Compound & Method & Remark & Reaction energy ΔE for host + Ta(s) → Ta-substituted host + Cu(s) [eV] & Solute segregation energy (zero at the corresponding site 4.1 Å deep, negative where this site is more stable) [eV] \\
\hline
single Ta-for-Cu substitution in the uppermost atomic plane of Cu(111) & RPBE on rescaled rev-vdW-DF2 geometries & the same calculation in rev-vdW-DF2 missed its lab check on pure metals & 1.69 & 0.52 \\